When a C substitutional on Hf in baddeleyite-type HfO2 (neutral, C relaxed off-center, resembling a vacancy-interstitial pair) is calculated with r2SCAN meta-GGA, the off-centre shift of carbon relative to the lattice site is 1.29 Å.
We ran r2SCAN meta-GGA on a C substitutional on Sn in cassiterite (SnO2) (neutral, C relaxed off-center, resembling a vacancy-interstitial pair) and found that its off-centre shift of carbon relative to the lattice site is 1.23 Å.
We ran r2SCAN meta-GGA on a C substitutional on Si in zinc-blende Ge0.5Si0.5 (ordered host, defect in charge state 0) and found that its off-centre shift of carbon relative to the lattice site is 0.00 Å.